DFT results

an S vacancy near the interface of amorphous HfO₂ on single-layer MoS₂ (interface 2, 1.5 Å into the single-layer MoS₂, bonded to 3 Mo) was studied in HSE06+D3(BJ) (remark: one site in one model; this method missed its lab check), where its defect level (+1/0) above the valence band edge of monolayer MoS₂ equals 0.18 eV, its transition level below conduction band of monolayer MoS2 (+1/0) equals 1.94 eV, its +1/0 trap level above the valence band edge of amorphous HfO₂ equals 1.10 eV and its E_CBM(a-HfO₂) − ε(+1/0) equals 4.46 eV. an O vacancy near the interface of amorphous SiO₂ on single-layer MoS₂ (2-coordinated site (all Si) in amorphous SiO₂, 1.8 Å away from interface 1) was studied in TASK (remark: one site in one model; one charge is only metastable; includes a wider rearrangement of the stack; not converged with the cell's size; the same calculation in HSE06 missed its lab check), where its defect level (+2/0) above the valence band edge of monolayer MoS₂ equals -0.46 eV.